{"formula": "LiLu2Al3C4", "sg": "Pm", "xc": "r2SCAN+rVV10", "formation energy per atom [eV per atom]": -0.5}
{"formula": "LiDyTi2O6", "sg": "Pmn21", "xc": "r2SCAN meta-GGA", "static ε_r": 44}